tetragonal GaAl2 (space group #139)
functional: PBEsol
electronic DOS in a window of about ±0.2 eV centered on the Fermi energy: 0.403 states/eV per atom

monoclinic IrNiGeSi (space group #6)
functional: PBEsol
electronic DOS in a window of about ±0.2 eV centered on the Fermi energy: 0.267 states/eV per atom